Computed values

PET-OMat-S (machine-learned potential) predicts that Mn2B2Ge [Cmmm] (remark: without LO-TO splitting) has a highest-frequency Γ mode without LO–TO splitting of 903 cm⁻¹.
SevenNet-0 (machine-learned potential) gives copper silver sulfide (AgCuS) [Cmcm] (-3% biaxial (001) strain at constant perpendicular cell length) (remark: without LO-TO splitting) a highest-frequency Γ mode without LO–TO splitting of 315 cm⁻¹.
HSEsol predicts that CdLiBN2 [I-4m2] (remark: without LO-TO splitting) has a highest-frequency Γ mode without LO–TO splitting of 1727 cm⁻¹.
PET-OMat-S+D3(BJ) (machine-learned potential) gives ordered YSc0.5Al0.5N2 [C2/m] (remark: without LO-TO splitting) a highest-frequency Γ mode without LO–TO splitting of 622 cm⁻¹.
PET-OMat-S (machine-learned potential) gives GePb2 [P-3m1] (remark: without LO-TO splitting) a highest-frequency Γ mode without LO–TO splitting of 192 cm⁻¹.
SevenNet-0 (machine-learned potential) predicts that Ru2PtGa3 [P4/mmm] (remark: without LO-TO splitting) has a highest-frequency Γ mode without LO–TO splitting of 205 cm⁻¹.
PET-OMat-S (machine-learned potential) gives CrWRh10 intermetallic [Cm] (remark: without LO-TO splitting) a highest-frequency Γ mode without LO–TO splitting of 262 cm⁻¹.
MACE-MPA-0 (machine-learned potential) gives K5AuBi2 intermetallic [R-3m] (remark: without LO-TO splitting) a highest-frequency Γ mode without LO–TO splitting of 139 cm⁻¹.
PET-OMAD-S+D3(BJ) (machine-learned potential) gives C3H9ISn [P2_1/m] (at a pressure of 4.5 GPa) (remark: doubtful: the cells may differ in a second way, such as a distortion that only some of them made, so their differences needn't come from the stated change; without LO-TO splitting) a highest-frequency Γ mode without LO–TO splitting of 3131 cm⁻¹.
HSE06+D3 gives carbon diselenide (CSe2) [P4_2/mnm] (at a pressure of 0.5 GPa) (remark: without LO-TO splitting) a highest-frequency Γ mode without LO–TO splitting of 1313 cm⁻¹.
MACE-MPA-0+D3(BJ) (machine-learned potential) predicts that LuInCl6 [C2/c] (remark: without LO-TO splitting) has a highest-frequency Γ mode without LO–TO splitting of 274 cm⁻¹.
MACE-MPA-0 (machine-learned potential) gives Ru3RhPt2 [P3m1] (remark: without LO-TO splitting) a highest-frequency Γ mode without LO–TO splitting of 228 cm⁻¹.
DFT (PBEsol) gives strontium scandium oxide (Sr3Sc2O6) [I4/mmm] (remark: without LO-TO splitting) a highest-frequency Γ mode without LO–TO splitting of 675 cm⁻¹.
DFT (PBEsol) predicts that PtPdAuGa intermetallic [P4mm] (remark: without LO-TO splitting) has a highest-frequency Γ mode without LO–TO splitting of 222 cm⁻¹.
MACE-MPA-0 (machine-learned potential) gives MgCd2Sc6Al3 intermetallic [C2/m] (remark: without LO-TO splitting) a highest-frequency Γ mode without LO–TO splitting of 279 cm⁻¹.
DFT (PBEsol) predicts that TiNb2GeC4 [P3m1] (remark: without LO-TO splitting) has a highest-frequency Γ mode without LO–TO splitting of 638 cm⁻¹.
r2SCAN meta-GGA gives PuRbCO5 [P6_3/mmc] (remark: doubtful; without LO-TO splitting) a highest-frequency Γ mode without LO–TO splitting of 1481 cm⁻¹.
DFT (PBEsol) predicts that BaPt4O8 [R-3m] (remark: without LO-TO splitting) has a highest-frequency Γ mode without LO–TO splitting of 525 cm⁻¹.
r2SCAN meta-GGA gives lanthanum pyrosilicate (La2Si2O7) [P2_1] (remark: without LO-TO splitting) a highest-frequency Γ mode without LO–TO splitting of 952 cm⁻¹.
vdW-DF-C09 gives RuPt intermetallic [P4/mmm] (shear strain of +2.25% between the [001] and [100] directions) (remark: without LO-TO splitting) a highest-frequency Γ mode without LO–TO splitting of 214 cm⁻¹.
SevenNet-0 (machine-learned potential) gives Ti4IrCo intermetallic [P4/mmm] (remark: without LO-TO splitting) a highest-frequency Γ mode without LO–TO splitting of 247 cm⁻¹.
SevenNet-0 (machine-learned potential) predicts that LiLa2NbO6 [P21/c] (remark: without LO-TO splitting) has a highest-frequency Γ mode without LO–TO splitting of 670 cm⁻¹.
PET-OMat-S (machine-learned potential) predicts that Fe2CoMn3Ni2 intermetallic [R3m] (remark: without LO-TO splitting) has a highest-frequency Γ mode without LO–TO splitting of 279 cm⁻¹.
rVV10+SOC gives C15 HfW2 [Fd-3m] (remark: without LO-TO splitting) a highest-frequency Γ mode without LO–TO splitting of 267 cm⁻¹.